Simulation summary

Q: What does r2SCAN on HSE06 geometries give for the Ti–S complex (Ti_Hf–S_O) in monoclinic hafnium dioxide in P21/c (charge -1, spin 1/2, on the O site with 3 Hf at a mean 2.08 Å, about C1 symmetry, nucleus: O with 1 Ti at 1.91 Å and 2 Hf at 2.03 to 2.12 Å, 1.91 Å from the atom with the most spin)?
A: The CQ(¹⁷O) is -0.76 MHz and the net unpaired spin inside the atomic Voronoi polyhedron is -0.005 electrons.

Q: What does HSE06 + one-dimensional multiphonon theory give for Ti on La's site in hexagonal La2O3 in P-3m1 (net spin 0 μB at charge +1 and 1 μB at charge 0) (remark: from an extrapolated curve; such values missed their lab check badly, and real capture can be far faster)?
A: The direct MPE electron capture cross section at 300 K (initial charge +1) is 1.1e-14 cm², the direct MPE electron capture cross section at 150 K (initial charge +1) is 2.3e-14 cm², the direct MPE electron capture cross section at 450 K (initial charge +1) is 7.2e-15 cm², the direct multiphonon rate coefficient for electron capture at T = 300 K into the defect with initial charge q = +1 is 1.3e-07 cm³/s and the local Arrhenius activation energy of the electron-capture cross-section σn at about 300 K, trap charge +1 before capture is -0.03 eV.

Q: What does HSE06-D3(BJ)//r2SCAN+rVV10 give for the reaction Zr* + 4 F* + H2O(g) → Zr vacancy + ZrF3(OH)(g) + HF(g) at a top Zr atom (originally bonded to 6 F; already out on the surface, 6.4 Å from its lattice site) on F-covered monoclinic ZrO2(-111), 18.0 F atoms/nm² (1.33 nm² cell of a rebuilt version of the surface) (remark: r2SCAN+rVV10 missed its lab check on which materials etch; the surface has many rebuilt forms, and lower ones may exist; the surface is metastable, as it has a lower form)?
A: The overall reaction energy per removed atom is 2.94 eV.

Task: estimate the r2SCAN result for an added hydrogen atom in amorphous Ta75Si25 (single-cell value, topmost saddle of the optimal percolation path, neighbors Ta (1.84 Å), Ta (1.86 Å), Ta (1.86 Å)) (remark: a learned potential made the glass).
Answer: partial charge on hydrogen from Bader analysis -0.67 e, rough estimate of the partial volume of hydrogen 2.6 Å3 and maximum host-atom displacement (Ta atom) 0.12 Å

Q: What does r2SCAN give for the 12 O atoms (those within 4 Å of the defect) at an O vacancy (charge +2; the missing O was bonded to 3 In and 1 Zn; nearest metals In at 2.3 Å, In at 2.3 Å, In at 2.4 Å, Zn at 2.8 Å and Zn at 3.3 Å) in amorphous indium gallium zinc oxide with an atomic ratio of In:Ga:Zn = 2:1:3 (remark: not checked against measurements; a learned potential made the glass; without the cell's charged background, about 0.2 eV higher per unit of positive charge)?
A: The site-averaged initial-state O 1s CLBE shift relative to the same sites without the defect is 0.14 eV.

Q: What does transition-state theory on RPBE//r2SCAN+rVV10 give for the reaction O-SnBr3* + H2O → O-SnBr2(OH)* + HBr (co-reactant's ligand exchange; following O-H* + SnBr4 → O-SnBr3* + HBr; the grafted Sn is bonded to three O of the surface) on amorphous InGaZnO4 with 6.9 OH per nm² (1.16 nm² cell) (remark: r2SCAN+rVV10 missed its lab check on barriers; a lower path may exist; one patch of a glass that a learned potential made; other bonds change too; the barrier may be largely the molecule's release from another site; the saddle may be that of another motion; this method's largest rise lies between other states)?
A: The log rate (base 10, s⁻¹ per free site) with the gas at 1 Torr as the initial state, at 200 °C is -4.7, the log rate (base 10, s⁻¹ per free site) with the gas at 1 Torr as the initial state, at 300 °C is -3.4, the log rate (base 10, s⁻¹ per free site) with the gas at 1 Torr as the initial state, at 400 °C is -2.4, the log k (base 10, s⁻¹) referenced to the adsorbed state, T = 100 °C is -3.4, the log k (base 10, s⁻¹) referenced to the adsorbed state, T = 200 °C is 0.2 and the log k (base 10, s⁻¹) referenced to the adsorbed state, T = 300 °C is 2.5.

Task: estimate the transition-state theory on r2SCAN+rVV10 result for the reaction C(CH3)3* → H* + CH2C(CH3)2(g) (β-hydride elimination; the group's β H atom goes to the As atom that bore the alkyl) at two atoms of one trimer (As-C(CH3)3 and bare As) on otherwise clean GaAs(111)B-2×2 (1.66 nm² simulation cell) (remark: not checked against measurements; other bonds change too).
Answer: log10 of the rate constant in s⁻¹ from the start of the path at 400 °C 6.0, log10 of the rate constant in s⁻¹ from the start of the path at 550 °C 7.6 and log10 of the rate constant in s⁻¹ from the start of the path at 700 °C 8.7

Q: What does HSE06-D3(BJ)//r2SCAN+rVV10 with a CCSD(T) cluster correction give for the reaction H2 → H* + H* (dissociative adsorption) on pristine α-quartz SiO2(0001) reconstructed to close the surface with siloxane bridges (computational cell spanning 1.44 nm^2) (remark: r2SCAN+rVV10 missed its lab check on barriers; another bond may react more easily; may be largely strain)?
A: The E(TS) − E(adsorbed reactants) is 3.31 eV, the ETS relative to the separated reactants is 3.26 eV and the reverse barrier is 0.73 eV.

Task: estimate the HSE06 on r2SCAN geometries result for one impact of a neutral 25 eV Ar atom on Si(111)-H (one H per top Si atom) with Br substituted for H at 5.2 nm⁻² (perpendicular incidence, target point 0.1 Å from the highest Si, line 0.11 Å from H lying 1.5 Å above the top and 0.10 Å from Si lying at the top, substrate at 0 K, snapshot at the projectile's force maximum) (remark: not checked against measurements; one trajectory, not a mean).
Answer: potential energy V (zero for the slab at rest with the projectile far away) 7.36 eV

Q: What does HSE06 ΔSCF give for a P atom (bonded to 1 P at 2.36 Å and 3 In at 2.46 to 2.57 Å; bonded to the added P; 2.2 Å into the InP from the interface) at P on In's site (charge 0; 0.4 Å into the InP from the interface) in a stack of Al2O3 on In-terminated InP(001) (remark: atoms' shifts narrowly missed their lab check; one small model of the interface; this charge may be bound only by the small cell)?
A: The P 2p XPS chemical shift relative to the average binding energy inside defect-free InP is -0.02 eV.

Q: What does RPBE//r2SCAN+rVV10 give for the reaction N2H4(g) + Cl* → N2H3* + HCl(g) (exchange with a surface group; the molecule's H atom bonds to the surface group's Cl atom, and the rest of the molecule stays on the surface) at a surface Ga atom on otherwise bare GaN(10-10) (next to an H-covered N atom, in-plane cell area 1.32 nm²) (remark: not checked against measurements; a lower path may exist; the products lie above the transition state; the saddle covers only part of the step; the saddle may be that of another motion)?
A: The surface reaction barrier from the adsorbed reactant, E_act is 1.56 eV, the transition state energy with respect to the isolated reactants is 0.17 eV and the maximum uphill energy along the full pathway through desorption, from any state to any later one is 2.09 eV.

Q: What does r2SCAN give for Mg on Si's site next to vanadium (V, which isn't a vacancy) on Si's site in 4H-SiC in P63mc (4H polytype, charge +1, Cs symmetry, local vibrational mode: the highest of 4, mostly of atoms other than the defect's Mg, in a phonon gap) (remark: its lab check passed, but had no case like this)?
A: The change in harmonic vibrational wavenumber when magnesium-26 replaces magnesium-24 in the defect center is -1.7 cm^-1.